When the reaction SiH2F* → SiHF* + H* on Si-terminated tetragonal MoSi2(112) is calculated with RPBE//rev-vdW-DF2 (remark: the path may rise further; only an estimate, as no saddle converged), the activation barrier from the adsorbed reactant is 0.72 eV.
We ran rev-vdW-DF2 on the surface reaction Al(N(CH3)2)2Br(ads) → Al(N(CH3)2)2(ads) + Br(ads) on Al3Ta(110) with Al termination (remark: this method missed its lab check; the top lies below the separated reactants or products) and found that its activation barrier from the adsorbed reactant is 0.52 eV and its energy of the transition state relative to the gas-phase reactant is -2.63 eV.
When the reaction COH* → OH* + C* on Si-terminated IrSi(011) (axes b < a < c) is calculated with RPBE//rev-vdW-DF2, the activation barrier from the adsorbed reactant is 1.07 eV.
When the reaction CH* → C* + H* on Si-terminated NiSi2(111) is calculated with rev-vdW-DF2 (remark: this method missed its lab check), the activation barrier from the adsorbed reactant is 1.71 eV.
When CH3CH2CH* dissociation to CH3CH2C* + H* at the (0001) surface of ruthenium is calculated with optB88-vdW//rev-vdW-DF2 (remark: the same calculation in rev-vdW-DF2 missed its lab check), the activation barrier from the adsorbed reactant is 0.03 eV.
We ran rev-vdW-DF2 on the reaction Al(C2H5)2Cl* → Al(C2H5)2* + Cl* on Al-terminated γ-TiAl(110) (remark: this method missed its lab check; a reactant or product has no intact minimum) and found that its activation barrier from the adsorbed reactant is 0.22 eV and its energy of the transition state relative to the gas-phase reactant is -1.28 eV.
When the formation of MoO2(NH2)Cl* and H* from MoO2(NH3)Cl* on the Mo/N-terminated β-Mo2N(001) slab is calculated with RPBE//rev-vdW-DF2, the activation barrier from the adsorbed reactant is 0.75 eV.
When the reaction CH3C(C)CH2* → CH2CC* + CH3* on Al-terminated RuAl(100) is calculated with optB88-vdW//rev-vdW-DF2 (remark: the same calculation in rev-vdW-DF2 missed its lab check; a stray imaginary mode, so a lower structure may lie near), the activation barrier from the adsorbed reactant is 1.36 eV.
We ran rev-vdW-DF2 on the reaction CN* → C* + N* on Ni/Si-terminated NiSi(010) (axes b < a < c) (remark: this method missed its lab check) and found that its activation barrier from the adsorbed reactant is 1.81 eV.
When the dissociation of SiI3OC(CH3)(CHC(CH3)(O))* into acac* and SiI3* on Ru/Si-terminated RuSi(110) (CsCl structure) (acac: acetylacetonate) is calculated with r2SCAN+rVV10//rev-vdW-DF2 (remark: the same calculation in rev-vdW-DF2 missed its lab check; a lower, chelated state may have been missed; it probably has a faster way to split; only an estimate, as no saddle converged), the activation barrier from the adsorbed reactant is 0.64 eV.
We ran RPBE//rev-vdW-DF2 on CCHCHCHC* dissociation to CCHCCHC* + H* at the (0001) surface of cobalt and found that its activation barrier from the adsorbed reactant is 1.53 eV.
When SiH3F* → SiH2F* + H* on the Si-terminated Mo5Si3(110) surface is calculated with optB88-vdW//rev-vdW-DF2 (remark: the same calculation in rev-vdW-DF2 missed its lab check; the barrier may be too low, as DFT didn't follow the whole path; it probably has a faster way to split), the activation barrier from the adsorbed reactant is 0.03 eV and the energy of the transition state relative to the gas-phase reactant is -1.10 eV.
We ran r2SCAN+rVV10//rev-vdW-DF2 on SiH2F* dissociation to SiHF* + H* at the (111) surface of molybdenum (remark: the same calculation in rev-vdW-DF2 missed its lab check) and found that its activation barrier from the adsorbed reactant is 0.27 eV.
When the decomposition of chemisorbed or physisorbed CH3NH2 to surface-bound CH2NH2 and H on Al/Rh-terminated RhAl(110) is calculated with r2SCAN+rVV10//rev-vdW-DF2 (remark: the same calculation in rev-vdW-DF2 missed its lab check), the activation barrier from the adsorbed reactant is 0.90 eV and the energy of the transition state relative to the gas-phase reactant is -0.25 eV.
When the decomposition of chemisorbed or physisorbed CHOH to surface-bound HCO and H on Al/Sc-terminated Al3Sc(111) is calculated with optB88-vdW//rev-vdW-DF2 (remark: the same calculation in rev-vdW-DF2 missed its lab check), the activation barrier from the adsorbed reactant is 0.69 eV.
When the reaction TiCp(NH)* → Ti(Cp)* + NH* on N/Ti-terminated TiN(100) is calculated with optB88-vdW//rev-vdW-DF2 (remark: the same calculation in rev-vdW-DF2 missed its lab check; the saddle has no imaginary mode on a rigid slab), the activation barrier from the adsorbed reactant is 2.43 eV.